Computed values

With DFT-LDA, we obtain for ScInGaN₃ [No. 156] an enthalpy of formation of -1.05 eV/atom. With DFT (PBEsol), we obtain for ordered AlIn₀.₅Ga₀.₅O₃ [No. 164] (remark: doubtful: it includes the strain energy of another functional's geometry) an enthalpy of formation of -2.48 eV/atom. Calculations on WGeSi [C2/m] with PET-OMAD-S (machine-learned potential) yield an enthalpy of formation of -0.23 eV/atom. Calculations on ordered Ba₀.₅Sr₀.₅Hf₀.₅Zr₀.₅O₃ [No. 216] with r2SCAN meta-GGA yield an enthalpy of formation of -3.68 eV/atom. Calculations on InFePI [No. 99] with MACE-MPA-0 (machine-learned potential) (remark: doubtful: it includes the strain energy of another functional's geometry) yield an enthalpy of formation of 0.18 eV/atom. With DFT (PBEsol), we obtain for Ba₂TiNbO₆ [No. 123] an enthalpy of formation of -3.15 eV/atom. Calculations on Re₂Si [No. 194] with r2SCAN meta-GGA (remark: doubtful: it includes the strain energy of another functional's geometry) yield an enthalpy of formation of 0.29 eV/atom. Calculations on CaCdCo4O8 [F-43m] with DFT (PBE) yield an enthalpy of formation of -1.32 eV/atom.